Calculated properties

1. Hf$_4$ZnSnC$_2$ (space group P$\bar{6}$m2): HSE calculated energy gap 0.0 eV
2. BeHgGeS$_4$ (space group I$\bar{4}$): v2-sregTM calculated direct band gap 1.910 eV
3. HfPtNi$_2$ (space group P4/mmm), at the lattice parameters of HfPtPd$_2$: HSE12s calculated energy gap 0.0 eV
4. Cd$_2$SrWO$_6$ (space group C2/m): r2SCAN+D3(BJ) lowest zone-centre optic mode frequency (negative when imaginary) 33.46 cm^-1, average high-frequency dielectric constant 4.857, polarization-averaged long-wavelength refractive index 2.204
5. yuanjiangite (AuSn): HSE12s D(E) averaged from about 0.2 eV below to about 0.2 eV above E$_F$ 0.307 states/eV per atom, mean Fermi speed 12.63 10⁵ m/s
6. Na$_2$AuH$_5$ (space group I4mm): r²SCAN ΔH$_f$ -0.2 eV/atom
7. Ti2WGe2Si4 (space group C222): DFT-LDA ΔH$_f$ -0.5 eV/atom
8. Pb$_6$S$_3$SeTe$_2$ (space group C2/m): optB86b-vdW (remark: doubtful: it includes the strain energy of another functional's geometry) ΔH$_f$ -0.5 eV/atom
9. IrPd$_7$ (space group Fm$\bar{3}$m): PET-MAD-S 1.6 (machine-learned potential) (remark: without LO-TO splitting) highest-frequency Γ mode without LO–TO splitting 242 cm^-1
10. HfPtSi (space group P6$_3$mc): DFT-LDA D(E) averaged from about 0.2 eV below to about 0.2 eV above E$_F$ 0.221 states/eV per atom
11. Co2AgAl (space group P3m1), +1% uniaxial strain along [1-100]: EAM (force field) atomic volume 14 Å³/atom
12. Sn$_3$S$_4$Te$_2$ (space group P3m1): vdW-DF3-opt2 atomic volume 26 Å³/atom
13. LiSeS7 (space group Cm): vdW-DF2 D(E) averaged from about 0.2 eV below to about 0.2 eV above E$_F$ 0.333 states/eV per atom
14. Sn$_2$O$_3$ (space group C2/m), -1% isotropic strain within the (001) plane: r2SCAN+D3(BJ) lowest zone-centre optic mode frequency (negative when imaginary) 67.93 cm^-1
15. LuSc$_2$Ga$_2$N$_5$ (space group R$\bar{3}$m): GGA-PBEsol bulk elastic modulus 210 GPa
16. Ca$_2$BiSb$_2$ (space group Immm): GGA-PBEsol atomic volume 29 Å³/atom
17. TaBiO5 (space group C2/c), on the lattice of VBiO5: GGA-PBEsol (remark: doubtful) average high-frequency dielectric constant 4.460, polarization-averaged long-wavelength refractive index 2.112
18. TiPtSi (space group F$\bar{4}$3m): DFT-LDA energy relative to the Pnma phase 84.57 meV atom⁻¹
19. Sc$_4$AlN$_5$ (space group I4/m): GGA-PBEsol bulk elastic modulus 218 GPa
20. YRu$_2$P$_2$ (space group I4/mmm): HSE12s atomic volume 15 Å³/atom
21. ZnGa2SeSTe2 (space group P1), biaxially strained by -3% in the (100) plane: MS2 calculated energy gap 1.6 eV
22. BeCd$_3$Te$_3$S (space group Cm): r2SCAN+D3(BJ)-ATM directionally averaged hole effective mass (harmonic mean) 0.279 m_e
23. HfNb2Ti3N6 (space group P312): GGA-PBEsol lowest zone-centre optic mode frequency (negative when imaginary) 152.8 cm^-1, e-ph resistivity at 300 K (I ∥ ab) 28.34 μΩ·cm, 300 K lattice-scattering resistivity along c 32.51 μΩ·cm, total EPC strength λ 0.467, conduction-electron mean free path at 300 K 3.968 nm
24. ScTiAl$_6$ (space group P4/mmm): GGA-PBEsol e-ph resistivity at 300 K (I ∥ ab) 10.98 μΩ·cm, 300 K lattice-scattering resistivity along c 10.56 μΩ·cm, total EPC strength λ 0.256, conduction-electron mean free path at 300 K 14.28 nm